Within r2SCAN+D3(BJ), a Bi atom occupying a Se lattice site (site 5 of 7) in monoclinic Ta2Hf2Se7Te in Pm (1 in 14) is found to have a DOS within ~0.4 eV of E_F of 0.421 states/eV per atom. Within AM05, hexagonal Ga2La in P6/mmm is found to have a DOS within ~0.4 eV of E_F of 0.609 states/eV per atom. An O atom occupying a F lattice site (site 1 of 2) in tetragonal CdKFr2F6 in I4/m (1 in 18) was studied in GGA-PBEsol (remark: doubtful: the average over energy may be far from the value at the Fermi level itself, and can even change the other way), where its DOS within ~0.4 eV of E_F equals 0.666 states/eV per atom. A Lu atom occupying an Y lattice site in α-YC2 (1 in 8) was studied in LDA, where its DOS within ~0.4 eV of E_F equals 0.264 states/eV per atom. tetragonal Ga4InAu3Ba2 in P-4m2 was studied in GGA-PBEsol, where its DOS within ~0.4 eV of E_F equals 0.505 states/eV per atom. A Nb atom occupying a Ti lattice site in L12 Ir3Ti in Pm-3m (1 in 8) was studied in HSEsol, where its DOS within ~0.4 eV of E_F equals 0.479 states/eV per atom. Within rev-vdW-DF2, a Cu atom occupying a Cr lattice site in cubic GaCr4W in F-43m (1 in 16) is found to have a DOS within ~0.4 eV of E_F of 0.759 states/eV per atom. Within GGA-PBEsol, cubic Ir7Dy4Ge6 in Im-3m is found to have a DOS within ~0.4 eV of E_F of 1.443 states/eV per atom, a spin polarization near E_F of -73.84 % and a maximum local spin moment of 4.792 μB.